DFT results

With Boltzmann equation in r2SCAN+rVV10, with Li's mass set to 63.5, we obtain for chalcopyrite lithium indium telluride (space group I-42d, No. 122) (temperature: 300, mass of: Li, mass: 63.5) a wave-like tunneling fraction of the lattice thermal conductivity at 300 K from the Boltzmann transport equation in r2SCAN with the mass of one element altered of 2.53 %, a Γ_4ph/Γ_total of heat-carrying phonons at 300 K (r2SCAN, BTE, mass of one element changed) of 21.5 %, a mean free path above which phonons carry half of the heat at 300 K (Boltzmann transport equation, r²SCAN, altered mass for one element) of 74.0 nm, a κ_L along a at 300 K (BTE, r2SCAN, one element's mass modified) of 2.78 W/m·K, a r2SCAN lattice thermal conductivity κ_lat in the b direction at 300 K from the Boltzmann transport equation with one element's mass altered of 2.78 W/m·K and a c-axis lattice thermal conductivity at 300 K from the Boltzmann transport equation in r2SCAN with the atomic mass of one element altered of 3.64 W/m·K.
With Boltzmann equation in r2SCAN, with Sn's mass set to 72.6, we obtain for CaSnGeO5 (space group P-1) (temperature: 300, mass of: Sn, mass: 72.6) a wave-like tunneling fraction of the lattice thermal conductivity at 300 K from the Boltzmann transport equation in r2SCAN with the mass of one element altered of 17.96 %, a Γ_4ph/Γ_total of heat-carrying phonons at 300 K (r2SCAN, BTE, mass of one element changed) of 16.1 %, a mean free path above which phonons carry half of the heat at 300 K (Boltzmann transport equation, r²SCAN, altered mass for one element) of 8.3 nm, a κ_L along a at 300 K (BTE, r2SCAN, one element's mass modified) of 3.13 W/m·K, a r2SCAN lattice thermal conductivity κ_lat in the b direction at 300 K from the Boltzmann transport equation with one element's mass altered of 3.52 W/m·K and a c-axis lattice thermal conductivity at 300 K from the Boltzmann transport equation in r2SCAN with the atomic mass of one element altered of 2.81 W/m·K.
With Boltzmann equation in r2SCAN, with Cd's mass set to 65.4, we obtain for rhombohedral BiCdO3 (space group R3, No. 146) (temperature: 300, mass of: Cd, mass: 65.4) a wave-like tunneling fraction of the lattice thermal conductivity at 300 K from the Boltzmann transport equation in r2SCAN with the mass of one element altered of 15.00 %, a Γ_4ph/Γ_total of heat-carrying phonons at 300 K (r2SCAN, BTE, mass of one element changed) of 8.0 %, a mean free path above which phonons carry half of the heat at 300 K (Boltzmann transport equation, r²SCAN, altered mass for one element) of 48.3 nm, a κ_L along a at 300 K (BTE, r2SCAN, one element's mass modified) of 3.05 W/m·K, a r2SCAN lattice thermal conductivity κ_lat in the b direction at 300 K from the Boltzmann transport equation with one element's mass altered of 3.05 W/m·K and a c-axis lattice thermal conductivity at 300 K from the Boltzmann transport equation in r2SCAN with the atomic mass of one element altered of 2.40 W/m·K.
Calculations on aluminum arsenide (temperature: 300, mass of: As, mass: 31.0) with Boltzmann equation in r2SCAN, with As's mass set to 31 yield a wave-like tunneling fraction of the lattice thermal conductivity at 300 K from the Boltzmann transport equation in r2SCAN with the mass of one element altered of 0.00 %, a Γ_4ph/Γ_total of heat-carrying phonons at 300 K (r2SCAN, BTE, mass of one element changed) of 9.0 %, a mean free path above which phonons carry half of the heat at 300 K (Boltzmann transport equation, r²SCAN, altered mass for one element) of 253.5 nm, a κ_L along a at 300 K (BTE, r2SCAN, one element's mass modified) of 90.53 W/m·K, a r2SCAN lattice thermal conductivity κ_lat in the b direction at 300 K from the Boltzmann transport equation with one element's mass altered of 90.53 W/m·K and a c-axis lattice thermal conductivity at 300 K from the Boltzmann transport equation in r2SCAN with the atomic mass of one element altered of 90.53 W/m·K.
With Boltzmann equation in r2SCAN, with In's mass set to 69.7, we obtain for monoclinic InGaTe3 (space group Cc, No. 9) (temperature: 300, mass of: In, mass: 69.7) a wave-like tunneling fraction of the lattice thermal conductivity at 300 K from the Boltzmann transport equation in r2SCAN with the mass of one element altered of 3.12 %, a Γ_4ph/Γ_total of heat-carrying phonons at 300 K (r2SCAN, BTE, mass of one element changed) of 17.9 %, a mean free path above which phonons carry half of the heat at 300 K (Boltzmann transport equation, r²SCAN, altered mass for one element) of 63.9 nm, a κ_L along a at 300 K (BTE, r2SCAN, one element's mass modified) of 2.12 W/m·K, a r2SCAN lattice thermal conductivity κ_lat in the b direction at 300 K from the Boltzmann transport equation with one element's mass altered of 1.60 W/m·K and a c-axis lattice thermal conductivity at 300 K from the Boltzmann transport equation in r2SCAN with the atomic mass of one element altered of 2.15 W/m·K.
With Boltzmann equation in r2SCAN, with Cd's mass set to 65.4, we obtain for Cd2Si2SbAs3 (space group C2) (temperature: 300, mass of: Cd, mass: 65.4) a wave-like tunneling fraction of the lattice thermal conductivity at 300 K from the Boltzmann transport equation in r2SCAN with the mass of one element altered of 1.09 %, a Γ_4ph/Γ_total of heat-carrying phonons at 300 K (r2SCAN, BTE, mass of one element changed) of 14.5 %, a mean free path above which phonons carry half of the heat at 300 K (Boltzmann transport equation, r²SCAN, altered mass for one element) of 160.6 nm, a κ_L along a at 300 K (BTE, r2SCAN, one element's mass modified) of 7.19 W/m·K, a r2SCAN lattice thermal conductivity κ_lat in the b direction at 300 K from the Boltzmann transport equation with one element's mass altered of 7.35 W/m·K and a c-axis lattice thermal conductivity at 300 K from the Boltzmann transport equation in r2SCAN with the atomic mass of one element altered of 8.16 W/m·K.
With Boltzmann equation in r2SCAN, with Fe's mass set to 101.1, we obtain for orthorhombic iron disilicide (space group Cmce, No. 64) (temperature: 300, mass of: Fe, mass: 101.1) a wave-like tunneling fraction of the lattice thermal conductivity at 300 K from the Boltzmann transport equation in r2SCAN with the mass of one element altered of 2.22 %, a Γ_4ph/Γ_total of heat-carrying phonons at 300 K (r2SCAN, BTE, mass of one element changed) of 1.7 %, a mean free path above which phonons carry half of the heat at 300 K (Boltzmann transport equation, r²SCAN, altered mass for one element) of 68.7 nm, a κ_L along a at 300 K (BTE, r2SCAN, one element's mass modified) of 24.14 W/m·K, a r2SCAN lattice thermal conductivity κ_lat in the b direction at 300 K from the Boltzmann transport equation with one element's mass altered of 21.26 W/m·K and a c-axis lattice thermal conductivity at 300 K from the Boltzmann transport equation in r2SCAN with the atomic mass of one element altered of 21.56 W/m·K.
Calculations on jadeite (NaAlSi2O6) (space group C2/c) (temperature: 300, mass of: Na, mass: 6.9) with Boltzmann equation in r2SCAN, with Na's mass set to 6.9 yield a wave-like tunneling fraction of the lattice thermal conductivity at 300 K from the Boltzmann transport equation in r2SCAN with the mass of one element altered of 5.00 %, a Γ_4ph/Γ_total of heat-carrying phonons at 300 K (r2SCAN, BTE, mass of one element changed) of 6.0 %, a mean free path above which phonons carry half of the heat at 300 K (Boltzmann transport equation, r²SCAN, altered mass for one element) of 44.5 nm, a κ_L along a at 300 K (BTE, r2SCAN, one element's mass modified) of 11.40 W/m·K, a r2SCAN lattice thermal conductivity κ_lat in the b direction at 300 K from the Boltzmann transport equation with one element's mass altered of 10.70 W/m·K and a c-axis lattice thermal conductivity at 300 K from the Boltzmann transport equation in r2SCAN with the atomic mass of one element altered of 17.28 W/m·K.
With Boltzmann equation in r2SCAN+rVV10, with Mg's mass set to 96, we obtain for MgMoN2 (space group P63/mmc) (temperature: 300, grain: 20, mass of: Mg, mass: 96.0) a wave-like tunneling fraction of the lattice thermal conductivity at 300 K from the Boltzmann transport equation in r2SCAN with the mass of one element altered of 0.33 %, a Γ_4ph/Γ_total of heat-carrying phonons at 300 K (r2SCAN, BTE, mass of one element changed) of 5.2 %, a mean free path above which phonons carry half of the heat at 300 K (Boltzmann transport equation, r²SCAN, altered mass for one element) of 59.2 nm, a κ_L along a at 300 K (BTE, r2SCAN, one element's mass modified) of 51.15 W/m·K, a r2SCAN lattice thermal conductivity κ_lat in the b direction at 300 K from the Boltzmann transport equation with one element's mass altered of 51.15 W/m·K and a c-axis lattice thermal conductivity at 300 K from the Boltzmann transport equation in r2SCAN with the atomic mass of one element altered of 30.04 W/m·K.
Calculations on cubic Ca2RuH6 (space group Fm-3m, No. 225) (temperature: 300, mass of: Ru, mass: 190.2) with Boltzmann equation in r2SCAN, with Ru's mass set to 190.2 yield a wave-like tunneling fraction of the lattice thermal conductivity at 300 K from the Boltzmann transport equation in r2SCAN with the mass of one element altered of 1.66 %, a Γ_4ph/Γ_total of heat-carrying phonons at 300 K (r2SCAN, BTE, mass of one element changed) of 10.7 %, a mean free path above which phonons carry half of the heat at 300 K (Boltzmann transport equation, r²SCAN, altered mass for one element) of 31.1 nm, a κ_L along a at 300 K (BTE, r2SCAN, one element's mass modified) of 13.60 W/m·K, a r2SCAN lattice thermal conductivity κ_lat in the b direction at 300 K from the Boltzmann transport equation with one element's mass altered of 13.60 W/m·K and a c-axis lattice thermal conductivity at 300 K from the Boltzmann transport equation in r2SCAN with the atomic mass of one element altered of 13.60 W/m·K.
With Boltzmann equation in r2SCAN, with In's mass set to 27, we obtain for AgZn2InTe4 (space group I-42m) (temperature: 300, mass of: In, mass: 27.0) a wave-like tunneling fraction of the lattice thermal conductivity at 300 K from the Boltzmann transport equation in r2SCAN with the mass of one element altered of 2.50 %, a Γ_4ph/Γ_total of heat-carrying phonons at 300 K (r2SCAN, BTE, mass of one element changed) of 21.7 %, a mean free path above which phonons carry half of the heat at 300 K (Boltzmann transport equation, r²SCAN, altered mass for one element) of 112.8 nm, a κ_L along a at 300 K (BTE, r2SCAN, one element's mass modified) of 3.83 W/m·K, a r2SCAN lattice thermal conductivity κ_lat in the b direction at 300 K from the Boltzmann transport equation with one element's mass altered of 3.83 W/m·K and a c-axis lattice thermal conductivity at 300 K from the Boltzmann transport equation in r2SCAN with the atomic mass of one element altered of 3.52 W/m·K.
Calculations on defect chalcopyrite cadmium gallium telluride (temperature: 300, grain: 20, mass of: Cd, mass: 65.4) with Boltzmann equation in r2SCAN, with Cd's mass set to 65.4 yield a wave-like tunneling fraction of the lattice thermal conductivity at 300 K from the Boltzmann transport equation in r2SCAN with the mass of one element altered of 1.09 %, a Γ_4ph/Γ_total of heat-carrying phonons at 300 K (r2SCAN, BTE, mass of one element changed) of 9.0 %, a mean free path above which phonons carry half of the heat at 300 K (Boltzmann transport equation, r²SCAN, altered mass for one element) of 96.6 nm, a κ_L along a at 300 K (BTE, r2SCAN, one element's mass modified) of 3.77 W/m·K, a r2SCAN lattice thermal conductivity κ_lat in the b direction at 300 K from the Boltzmann transport equation with one element's mass altered of 3.77 W/m·K and a c-axis lattice thermal conductivity at 300 K from the Boltzmann transport equation in r2SCAN with the atomic mass of one element altered of 4.81 W/m·K.
With Boltzmann equation in r2SCAN+rVV10, with Si's mass set to 72.6, we obtain for SnSiTe2 (space group Pm) (temperature: 300, mass of: Si, mass: 72.6) a wave-like tunneling fraction of the lattice thermal conductivity at 300 K from the Boltzmann transport equation in r2SCAN with the mass of one element altered of 5.49 %, a Γ_4ph/Γ_total of heat-carrying phonons at 300 K (r2SCAN, BTE, mass of one element changed) of 10.6 %, a mean free path above which phonons carry half of the heat at 300 K (Boltzmann transport equation, r²SCAN, altered mass for one element) of 7.5 nm, a κ_L along a at 300 K (BTE, r2SCAN, one element's mass modified) of 1.75 W/m·K, a r2SCAN lattice thermal conductivity κ_lat in the b direction at 300 K from the Boltzmann transport equation with one element's mass altered of 2.48 W/m·K and a c-axis lattice thermal conductivity at 300 K from the Boltzmann transport equation in r2SCAN with the atomic mass of one element altered of 1.57 W/m·K.
Calculations on orthorhombic SrLu2S4 (space group Pnma, No. 62) (temperature: 300, mass of: S, mass: 79.0) with Boltzmann equation in r2SCAN, with S's mass set to 79 yield a wave-like tunneling fraction of the lattice thermal conductivity at 300 K from the Boltzmann transport equation in r2SCAN with the mass of one element altered of 7.27 %, a Γ_4ph/Γ_total of heat-carrying phonons at 300 K (r2SCAN, BTE, mass of one element changed) of 7.0 %, a mean free path above which phonons carry half of the heat at 300 K (Boltzmann transport equation, r²SCAN, altered mass for one element) of 22.3 nm, a κ_L along a at 300 K (BTE, r2SCAN, one element's mass modified) of 1.56 W/m·K, a r2SCAN lattice thermal conductivity κ_lat in the b direction at 300 K from the Boltzmann transport equation with one element's mass altered of 3.98 W/m·K and a c-axis lattice thermal conductivity at 300 K from the Boltzmann transport equation in r2SCAN with the atomic mass of one element altered of 1.96 W/m·K.
With Boltzmann equation in r2SCAN, with Sr's mass set to 40.1, we obtain for rhombohedral Sr3GeN3 (space group R-3, No. 148) (temperature: 300, mass of: Sr, mass: 40.1) a wave-like tunneling fraction of the lattice thermal conductivity at 300 K from the Boltzmann transport equation in r2SCAN with the mass of one element altered of 5.88 %, a Γ_4ph/Γ_total of heat-carrying phonons at 300 K (r2SCAN, BTE, mass of one element changed) of 3.7 %, a mean free path above which phonons carry half of the heat at 300 K (Boltzmann transport equation, r²SCAN, altered mass for one element) of 46.2 nm, a κ_L along a at 300 K (BTE, r2SCAN, one element's mass modified) of 5.76 W/m·K, a r2SCAN lattice thermal conductivity κ_lat in the b direction at 300 K from the Boltzmann transport equation with one element's mass altered of 5.76 W/m·K and a c-axis lattice thermal conductivity at 300 K from the Boltzmann transport equation in r2SCAN with the atomic mass of one element altered of 5.26 W/m·K.
With Boltzmann equation in r2SCAN+rVV10, with Be's mass set to 300, we obtain for tetragonal BeCdSn2P4 (space group I-4, No. 82) (temperature: 300, mass of: Be, mass: 300.0) a wave-like tunneling fraction of the lattice thermal conductivity at 300 K from the Boltzmann transport equation in r2SCAN with the mass of one element altered of 0.30 %, a Γ_4ph/Γ_total of heat-carrying phonons at 300 K (r2SCAN, BTE, mass of one element changed) of 8.5 %, a mean free path above which phonons carry half of the heat at 300 K (Boltzmann transport equation, r²SCAN, altered mass for one element) of 225.4 nm, a κ_L along a at 300 K (BTE, r2SCAN, one element's mass modified) of 14.43 W/m·K, a r2SCAN lattice thermal conductivity κ_lat in the b direction at 300 K from the Boltzmann transport equation with one element's mass altered of 14.43 W/m·K and a c-axis lattice thermal conductivity at 300 K from the Boltzmann transport equation in r2SCAN with the atomic mass of one element altered of 13.69 W/m·K.